Calculated properties

CH2CH* + O* -> C2H2* + OH* on Ir (211) by RPBE//rev-vdW-DF2 -> activation barrier from the separately adsorbed reactants 2.32 eV
H2(a) + O(a) → OH(a) + H(a) on Ru(10-11) by RPBE//rev-vdW-DF2 -> activation barrier from the separately adsorbed reactants 1.07 eV
reaction MoO2(acac)2* + H* → MoO2(acac)* + Hacac* on Mo(110) precovered with 9.1 H per nm², 1.75 nm² cell, Hacac: acetylacetone (enol), acac: acetylacetonate by rev-vdW-DF2 (remark: this method missed its lab check on clean surfaces' barriers; the barrier may be too high, as the path starts above the reactants' lowest state; the barrier may be too low, as DFT didn't follow the whole path; a lower path may have been missed; DFT didn't follow the whole path) -> activation barrier from the separately adsorbed reactants 2.18 eV
acac* + CH3OH* → Hacac* + CH3O* on Pt(111), Hacac: acetylacetone (enol), acac: acetylacetonate by RPBE//rev-vdW-DF2 (remark: the top lies below the separated reactants or products) -> activation barrier from the separately adsorbed reactants 0.35 eV
reaction Rh(acac)2* + O* → Rh(acac)* + CH3C(O)2CHC(CH3)O* on Rh(211), acac: acetylacetonate by rev-vdW-DF2 (remark: this method missed its lab check; DFT didn't follow the whole path; further bonds break past the saddle) -> activation barrier from the separately adsorbed reactants 1.76 eV
the reaction Sc(N(CH3)2)* + H* → Sc* + HN(CH3)2* on Al/Sc-terminated Al3Sc(111) by RPBE//rev-vdW-DF2 (remark: the saddle is only one stage's, and another may be higher; DFT didn't follow the whole path) -> activation barrier from the separately adsorbed reactants 1.00 eV
reaction H2O* + O* → 2 OH* on Si-terminated tetragonal MoSi2(112) by RPBE//rev-vdW-DF2 (remark: a lower minimum lies just before the saddle; the top lies below the separated reactants or products) -> activation barrier from the separately adsorbed reactants -0.19 eV
the reaction Al(CH3)2Cl2* + Ir(CO)3* → Ir(CH3)(CO)3* + Al(CH3)Cl2* on Al/Ir-terminated IrAl(110) by optB88-vdW//rev-vdW-DF2 (remark: the same calculation in rev-vdW-DF2 missed its lab check; further bonds break past the saddle) -> activation barrier from the separately adsorbed reactants 1.12 eV